First-principles data

According to DFT-PBE, tetragonal GeAs2S2Te2 in I-4m2, tetragonal has a DOS within ~0.2 eV of E_F of 0.325 states/eV per atom.

At the SCAN level, rhombohedral ordered Si0.5Ge0.25Sn0.25 in R3m, rhombohedral (strained +3% in shear between [11-20] and [0001]) shows a DOS within ~0.2 eV of E_F of 0.035 states/eV per atom.

According to rev-vdW-DF2, rhombohedral SnBiSbS4 in R3m, rhombohedral (with the lattice vectors of SnBiSbSe4) (remark: doubtful) has a DOS within ~0.2 eV of E_F of 0.123 states/eV per atom.

At the DFT-PBEsol level, NiAs-type MoN in P63/mmc (+2.25% biaxial strain in the (11-20) plane, other dimensions held) shows a DOS within ~0.2 eV of E_F of 0.507 states/eV per atom, a Fermi velocity averaged over the Fermi surface of 6.568 10⁵ m/s, an E_strained − E_unstrained of 27.66 meV atom⁻¹ and a direction-averaged in-plane stress σ_ip (positive for tension) of 19.35 GPa.

According to rVV10, tetragonal LaNi2Ge2 in I4/mmm, tetragonal has a DOS within ~0.2 eV of E_F of 0.816 states/eV per atom.

According to DFT-PBEsol, tetragonal Na2MnNiO4 in I-4m2, tetragonal ((100) plane strained biaxially by -2.4%, remaining dimensions unchanged) has a DOS within ~0.2 eV of E_F of 0.248 states/eV per atom, a spin polarization around the Fermi energy of 23.26 %, a max. atomic spin moment m_s of 3.239 μB, an E_strained − E_unstrained of 11.99 meV atom⁻¹ and a direction-averaged in-plane stress σ_ip (positive for tension) of -8.330 GPa.

According to RPBE, Sr2ZrRuO6 in C2/m has a DOS within ~0.2 eV of E_F of 0.280 states/eV per atom, a spin polarization around the Fermi energy of -99.56 % and a max. atomic spin moment m_s of 1.413 μB.

According to DFT (r2SCAN), PdCuAl2 in P-3m1 (on the lattice of AuCuAl2) has a DOS within ~0.2 eV of E_F of 0.456 states/eV per atom and a Fermi velocity averaged over the Fermi surface of 8.487 10⁵ m/s.

According to AM05, SrBaRu2O6 in Fm-3m (-4.5% biaxial strain in the (001) plane) has a DOS within ~0.2 eV of E_F of 0.719 states/eV per atom and a max. atomic spin moment m_s of 0.000 μB.

At the DFT-PBE level, tetragonal SnCd2Se3 in I4/mmm, tetragonal (ε_biax = -1.2% in the (100) plane) shows a DOS within ~0.2 eV of E_F of 0.184 states/eV per atom, an E_strained − E_unstrained of 2.275 meV atom⁻¹ and a direction-averaged in-plane stress σ_ip (positive for tension) of -1.095 GPa.

According to PBE+D3(BJ), orthorhombic CdMg2CuO4 in Pmm2, orthorhombic (6 GPa) has a DOS within ~0.2 eV of E_F of 0.233 states/eV per atom.

At the LAK level, TiVSi4 in Amm2 shows a DOS within ~0.2 eV of E_F of 0.416 states/eV per atom.

At the DFT-PBE level, orthorhombic InAuAl2P4 in Pmm2, orthorhombic (under uniaxial strain of -2.4% in the [010] direction, other dimensions fixed) shows a DOS within ~0.2 eV of E_F of 0.306 states/eV per atom.

According to rev-vdW-DF2, Cd3BN3 in P4/mmm (+2% uniaxial strain along [100]) has a DOS within ~0.2 eV of E_F of 0.085 states/eV per atom.

According to rev-vdW-DF2, CdSiP2 in R3m has a DOS within ~0.2 eV of E_F of 0.272 states/eV per atom and a Fermi velocity averaged over the Fermi surface of 3.412 10⁵ m/s.

According to DFT (r2SCAN), tetragonal La2TiVO6 in P4/mmm, tetragonal has a DOS within ~0.2 eV of E_F of 0.445 states/eV per atom, a spin polarization around the Fermi energy of 28.83 % and a max. atomic spin moment m_s of 1.896 μB.

At the DFT (r2SCAN) level, 1T-TiSe2 (ε_biax = +2% in the (0001) plane) shows a DOS within ~0.2 eV of E_F of 0.214 states/eV per atom and a Fermi velocity averaged over the Fermi surface of 2.648 10⁵ m/s.

At the r²SCAN+SOC level, orthorhombic VW3 in Cmmm, orthorhombic ((010) plane strained biaxially by +2.4%, remaining dimensions unchanged) shows a DOS within ~0.2 eV of E_F of 0.490 states/eV per atom, a Fermi velocity averaged over the Fermi surface of 5.150 10⁵ m/s, an E_strained − E_unstrained of 33.12 meV atom⁻¹ and a direction-averaged in-plane stress σ_ip (positive for tension) of 13.72 GPa.

According to DFT (r2SCAN), B2 MgSc (under uniaxial strain of +1.6% in the [110] direction, other dimensions fixed) has a DOS within ~0.2 eV of E_F of 1.073 states/eV per atom, a Fermi velocity averaged over the Fermi surface of 3.697 10⁵ m/s, an E_strained − E_unstrained of 1.992 meV atom⁻¹ and a tension-positive uniaxial stress of 1.787 GPa.

According to DFT (LDA), orthorhombic Ti2HfCN2 in Immm, orthorhombic has a DOS within ~0.2 eV of E_F of 0.336 states/eV per atom.

At the revPBE level, δ-HfN shows a DOS within ~0.2 eV of E_F of 0.299 states/eV per atom and a Fermi velocity averaged over the Fermi surface of 11.00 10⁵ m/s.

At the DFT (LDA) level, CuZn3O4 in Pm shows a DOS within ~0.2 eV of E_F of 0.546 states/eV per atom.

At the DFT-PBE level, tetragonal ordered Ta0.5Nb0.5Ru in I4/mmm, tetragonal (7.5 GPa) shows a DOS within ~0.2 eV of E_F of 1.069 states/eV per atom and a Fermi velocity averaged over the Fermi surface of 4.188 10⁵ m/s.

According to DFT-PBEsol, tetragonal Ba2RuTaO6 in P4/mmm, tetragonal has a DOS within ~0.2 eV of E_F of 0.306 states/eV per atom, a spin polarization around the Fermi energy of -27.23 % and a max. atomic spin moment m_s of 0.712 μB.

According to DFT (r2SCAN), tetragonal NbMoRu6 in P4/mmm, tetragonal has a DOS within ~0.2 eV of E_F of 0.989 states/eV per atom.

At the DFT-PBEsol level, C15 NbCr2 shows a DOS within ~0.2 eV of E_F of 1.084 states/eV per atom.

At the DFT-PBE level, orthorhombic TiFePd in Imma, orthorhombic (remark: doubtful) shows a DOS within ~0.2 eV of E_F of 1.093 states/eV per atom, a spin polarization around the Fermi energy of -36.14 % and a max. atomic spin moment m_s of 2.353 μB.

According to RPBE, cubic Mn3AlC in Pm-3m, cubic (5 GPa) has a DOS within ~0.2 eV of E_F of 0.775 states/eV per atom, a spin polarization around the Fermi energy of -41.93 % and a max. atomic spin moment m_s of 1.380 μB. Experimentally, Mn3AlC (perovskite type, Pm-3m) at ambient pressure has an ordered moment of 1.25 μB (for Mn).

According to DFT-PBEsol, AlSi3 in P-6m2 has a DOS within ~0.2 eV of E_F of 0.378 states/eV per atom.

At the DFT-PBEsol level, cubic ScCd2 in Fd-3m, cubic shows a DOS within ~0.2 eV of E_F of 1.118 states/eV per atom.

According to r²SCAN+rVV10, MoAg in Pm-3m has a DOS within ~0.2 eV of E_F of 1.262 states/eV per atom and a Fermi velocity averaged over the Fermi surface of 4.216 10⁵ m/s.

According to DFT-PBE, PdPtTe2 in Pmmm has a DOS within ~0.2 eV of E_F of 0.182 states/eV per atom and a Fermi velocity averaged over the Fermi surface of 5.265 10⁵ m/s.